Simulation summary

DD-r2SCAN predicts that Tc on Hf's site in monoclinic HfO2 (P21/c) (net spin 2 μB at charge +1 and 3 μB at charge 0) (remark: the host also self-traps holes; such values missed their lab check) has a full width at half maximum of the emission band at 0 K for hole capture at charge 0 of 0.47 eV. HISS predicts that an interstitial Hf atom in elemental silicon (net spin 3 μB at charge +1 and 2 μB at charge 0) (remark: the spin is unsure; such values missed their lab check) has a PL band width W(0 K) for electron capture by the +1 state of 0.09 eV and a full width at half maximum of the emission band at 0 K for hole capture at charge 0 of 0.11 eV. HSE06 gives a defect pair of P incorporated on the Si sublattice and an interstitial H atom in β-trisilicon tetranitride (P63/m) (net spin 1 μB at charge -1 and 0 μB at charge -2) (remark: it has rearranged away from the named sites; one charge is never the lowest (negative U); such values missed their lab check) a full width at half maximum of the emission band at 0 K for hole capture at charge -2 of 0.64 eV. DD-r2SCAN predicts that Sr incorporated on the Ga sublattice in gallium(III) nitride (net spin 1 μB at charge 0 and 0 μB at charge -1) (remark: such values missed their lab check) has a PL band width W(0 K) for electron capture by the 0 state of 0.40 eV.